Calculated properties

- Li3V2CrO6 (lithium vanadium chromium oxide) [C2/m, No. 12]: PBE+U lattice constant a 13.06 angstrom, b-axis lattice constant 2.968 angstrom, c lattice constant 5.950 angstrom, conventional unit cell angle β 103.7 °
- Al2GaAsSb2 [Imm2, No. 44]: r²SCAN V/N 27 Å3/atom
- In5N2P2As [I-4m2], +2% biaxial strain in the (001) plane, other dimensions held: GGA-PBEsol elastic strain energy 9.024 meV/atom, average in-plane stress (tensile positive) 3.357 GPa
- ZrTeS5 [Amm2, No. 38]: MACE-MPA-0 (machine-learned potential) (remark: without LO-TO splitting) highest-frequency Γ mode without LO–TO splitting 469 cm-1
- ordered In0.5Ga0.25Al0.25Sb [P3m1, No. 156], -2.4% biaxial strain in the (0001) plane: PET-MAD-S 1.6 (machine-learned potential) wavenumber of the lowest-lying optical phonon at the Brillouin zone centre (negative if imaginary) 27.94 cm-1
- LaBiRu2O6 (lanthanum bismuth ruthenium oxide) [R3, No. 146]: MACE-MPA-0 (machine-learned potential) Hill-averaged shear modulus G_H 38.45 GPa, modulus of elasticity (Hill average) 105.4 GPa, second-order elastic constant C11 243.6 GPa, second-order elastic constant C12 165.2 GPa, second-order elastic constant C13 109.8 GPa, second-order elastic constant C33 117.9 GPa
- RuB4 (ruthenium tetraboride) [Pnnm, No. 58]: DFT-LDA V/N 8 Å3/atom
- InGa2N3 (indium gallium nitride) [Cm, No. 8]: GGA-PBEsol lattice constant a 12.19 angstrom, b-axis lattice constant 3.291 angstrom, c lattice constant 7.868 angstrom, theoretical density 6.467 g/cm3, average nearest-neighbour interatomic distance 1.974 angstrom, conventional unit cell angle β 105.4 °
- ordered Mg0.5Zn0.5Al2O4 [F-43m, No. 216]: rigid-ion Morse (force field) V/N 9 Å3/atom
- intermetallic Nb2W5 [C2/m, No. 12]: PBE+rVV10L DOS within ~0.2 eV of E_F 0.418 states/eV per atom
- cubic zinc(II) sulfide: HSE calculated band gap 3.5 eV [observed: band gap 3.6 eV (β, 0 K)]
- W2Se3Te [P3m1], P3m1 order with 24% unlike pairs: DFT-LDA (remark: doubtful: it includes the strain energy of another functional's geometry) energy difference ΔE with respect to the P3m1 arrangement having 6% dissimilar-atom pairs -0.016 meV/atom
- Ag10Cu2Sn3Sb (silver copper tin antimonide) [Pm, No. 6]: r²SCAN DOS within ~0.4 eV of E_F 0.246 states/eV per atom
- ordered Hf0.5Ti0.5O2 [C2/m, No. 12], C2/m order with 75% unlike pairs: HSE (remark: doubtful: it includes the strain energy of another functional's geometry) energy difference ΔE with respect to the C2/m arrangement having 25% dissimilar-atom pairs -21.13 meV/atom
- PtPdSi2 (platinum palladium silicide) [P2_1/m, No. 11], -1% biaxial strain in the (001) plane: GGA-PBEsol lattice constant a 5.489 angstrom, b-axis lattice constant 3.515 angstrom, c lattice constant 6.045 angstrom, theoretical density 10.19 g/cm3, average nearest-neighbour interatomic distance 2.420 angstrom, shortest Si–X distance (X in the first shell) 2.413 angstrom
- MoH6 [Im-3m]: rev-vdW-DF2 (remark: doubtful) DOS within ~0.2 eV of E_F 0.268 states/eV per atom